Simulation summary

Compound  Symmetry  System  Functional  Result
orthorhombic Nd₂NiO₄  Fmmm, no. 69  at 10 GPa  DFT-PBEsol  a-axis length 5.174 angstrom; b-axis lattice constant 5.224 angstrom; c lattice constant 12.01 angstrom; volumetric mass density 8.413 g cm⁻³; mean distance to the closest neighbouring atom 2.032 angstrom; min. Nd–1NN distance 2.236 angstrom
orthorhombic LaLuNi₂O₆  Imm2, no. 44  antiferromagnetic order between adjacent (110) planes  SCAN  density of electronic states g(E) within roughly 0.2 eV on either side of the Fermi level 0.440 states/eV per atom; largest local spin magnetic moment μ_spin 0.610 μB
tetragonal ordered Si₂.₅Ge₀.₅C₂  I4̄, no. 82  -  DFT-PBE  bulk modulus B_0 167 GPa
monoclinic GeSi₂O₆  C2, no. 5  (001) biaxial strain, ε = -1.5%  DFT-PBEsol  theoretical E_g 4.7 eV
cubic ordered Mg₀.₇₅Zn₀.₂₅O  Pm3̄m, no. 221  -  rigid-ion Morse (force field)  total-energy difference E − E_Pmmm 1.08 meV per atom
tetragonal ordered Zr₀.₅Ti₀.₅N  P4/mmm, no. 123  uniaxial strain ε = +1.5% along [001]  DFT-PBE  a-axis length 3.143 angstrom; c lattice constant 4.505 angstrom; volumetric mass density 6.236 g cm⁻³; mean distance to the closest neighbouring atom 2.222 angstrom; min. Ti–1NN distance 2.222 angstrom; longest Ti bond length in the first coordination shell 2.252 angstrom
rhombohedral YGaN₂  R3̄m, no. 166  lattice parameters set to ScGaN₂ values  optB88-vdW  directional harmonic mean hole mass ⟨1/m_h*⟩⁻¹ 0.674 m₀
orthorhombic VCrN₂  Pmm2, no. 25  -  DFT-PBEsol  density of electronic states g(E) within roughly 0.2 eV on either side of the Fermi level 0.492 states/eV per atom; mean Fermi velocity ⟨v_F⟩ 2.577 10⁵ m/s